Computed values

At the rev-vdW-DF2 level, CH adlayer on Si-terminated C54-TiSi2(111) (in-plane cell area 1.36 nm²) (remark: lies above a mixture of thinner and denser layers in rev-vdW-DF2) shows a surface work function at 6.6 adsorbates/nm² of 3.98 eV and a q_Bader per adsorbate (average, 6.6 nm⁻²) of -1.77 e.
According to rev-vdW-DF2, an adlayer of CH3O on Ni/Si-terminated NiSi(111) (1.16 nm² cell) (remark: may be far too high, as forms that rebuild the surface were set aside) has a surface work function at 10.4 adsorbates/nm² of 3.26 eV and a q_Bader per adsorbate (average, 10.4 nm⁻²) of -0.82 e.
According to RPBE//r2SCAN+rVV10, N/Mo(110) with 3.6 N atoms nm⁻² adsorbed on the originally clean surface (surface area of 0.84 nm² per cell) (remark: r2SCAN+rVV10 missed its lab check on level shifts) has a Φ of 4.77 eV and a work function change relative to the unmodified surface of 0.38 eV.
According to rev-vdW-DF2//r2SCAN+rVV10, initially bare Cu(100), after adsorbing 3.9 N per nm² (1.01 nm² cell) (remark: r2SCAN+rVV10 missed its lab check on level shifts) has a Φ of 4.93 eV and a work function change relative to the unmodified surface of 0.17 eV.
At the RPBE//r2SCAN+rVV10 level, S/Ru(0001) with 11.9 S atoms nm⁻² adsorbed on the originally clean surface (surface area of 0.76 nm² per cell) (remark: a rebuilt layer, which a real surface needn't reach; r2SCAN+rVV10 missed its lab check on level shifts) shows a Φ of 4.94 eV and a work function change relative to the unmodified surface of 0.15 eV.
According to rev-vdW-DF2, rhodium (111) substrate carrying an adsorbed layer of atomic zinc (in-plane cell area 1.01 nm²) (remark: lies above a mixture of thinner and denser layers in rev-vdW-DF2) has a surface work function at 4.0 adsorbates/nm² of 4.60 eV, a q_Bader per adsorbate (average, 4.0 nm⁻²) of 0.23 e, a surface work function at 6.0 adsorbates/nm² of 4.43 eV, a q_Bader per adsorbate (average, 6.0 nm⁻²) of 0.22 e, a surface work function at 7.9 adsorbates/nm² of 4.55 eV and a q_Bader per adsorbate (average, 7.9 nm⁻²) of 0.19 e.
According to rev-vdW-DF2//r2SCAN+rVV10, Ir(111), with a quarter layer of O in fcc hollows (2×2), after adsorbing 15.7 Cl per nm² (surface area of 1.02 nm² per cell) (remark: a rebuilt layer, which a real surface needn't reach; r2SCAN+rVV10 missed its lab check on level shifts) has a Φ of 7.02 eV and a work function change relative to the unmodified surface of 1.17 eV.
At the RPBE on rescaled r2SCAN geometries level, a self-supporting film (orientation (111), thickness 1.12 nm) of RuAl in #221 (13 atomic planes thick, aluminum outermost on each side) (remark: this method missed its lab check on elements' work functions) shows a work function Φ of 4.42 eV.